Calculated properties

single zirconium adatom on a bare RuAl(110) surface / rev-vdW-DF2 (remark: the same calculation in r2SCAN+rVV10 missed its lab check on barriers) / hopping diffusion barrier in the easiest direction 1.185 eV / hopping diffusion barrier in the second easiest direction 1.205 eV
HCHO on Mo(110) with 8.9 preadsorbed Cl atoms per nm², supercell area of 1.12 nm² / rev-vdW-DF2 (remark: this method missed its lab check on clean surfaces; the layer rearranges into a higher form than its reference, and a lower one may exist) / adsorption energy (negative if bound) -0.69 eV / change in adsorption energy from the clean surface (positive if weaker) 1.71 eV